Computed values

| crystal | space group | method | remark | formation energy [eV/atom] |
|---|---|---|---|---|
| Ru$_4$Cu$_3$Al$_3$ | C2/m | PET-OMat-S (machine-learned potential) | - | -0.16 |
| Al4In2As5P | Cm | GGA-PBEsol | doubtful: it includes the strain energy of another functional's geometry | -0.36 |
| Sn2GeCSi8 | Cm | GGA-PBEsol | - | 0.32 |
| Fe$_4$Pt$_3$Pd | Cmmm | GGA-PBE | - | -0.19 |
| Li$_2$BaSrB$_6$S$_{12}$ | P1 | PBE+D3 | - | -1.02 |
| Ga$_2$Al$_2$N$_3$P | P3m1 | MACE-MPA-0 (machine-learned potential) | - | -0.75 |
| GeSi3O8 | P2/m | r²SCAN | - | -2.59 |
| CaZn$_2$Ge$_2$ | P4/nmm | LDA | doubtful: it includes the strain energy of another functional's geometry | -0.38 |